Computed values

In2Ga3AlAs6 (C2), C2 order with 36% unlike pairs by HSE06 hybrid DFT (remark: doubtful: it includes the strain energy of another functional's geometry) → energy relative to the C222 order -1.034 meV/atom